DFT results

With r2SCAN+rVV10, we obtain for the polar Pca2₁ phase of Hf0.5Zr0.5O2 with 6.25 cat.% Y and compensating vacancies on 1.56% of O sites ((111) thin film, in-plane biaxial strain -3%, one Hf15Zr15Y2O63 quasirandom supercell, homogeneous ferroelectric switching along the Pbcm path in which O²⁻ penetrates the cation planes) a mean travel of the anions relative to the cations of 0.675 Å and an effective charge of an anion over its travel of -2.02 e.